Calculated properties

With r2SCAN+rVV10 on r2SCAN geometries, we obtain for an excess Na atom in non-crystalline GeO2 (q = +1, midgap Fermi level, mean over the most stable site in each supercell) (remark: not checked against measurements; a learned potential made the glass) a solution energy referenced to bulk Na of -3.48 eV and an incorporation energy relative to an isolated Na atom of -4.61 eV. Calculations on Ni_W in tungsten carbide W2C (space group P-31m, #162) with PBEsol on r2SCAN geometries (remark: not checked against measurements) yield a heat of solution of nickel (references: bulk Ni and bulk W) of 0.70 eV. Calculations on Ni on N's site in Ta4N3 (space group I4/mmm) (an ordered alloy, the lowest of the inequivalent sites, rich limits set by the pure elements or spontaneous vacancies, ignoring other compounds) with DFT (r2SCAN) (remark: not checked against measurements) yield a dissolution energy of Ni from bulk Ni (Ta-rich) of 2.83 eV and a dissolution energy of Ni from bulk Ni (N-rich) of 3.20 eV. With optB86b-vdW on r2SCAN geometries, we obtain for Au_Mo in molybdenum silicide MoSi2 (space group I4/mmm, #139) (remark: not checked against measurements; may not be converged with the cell's size) a heat of solution of gold (references: bulk Au and bulk Mo) of 3.78 eV.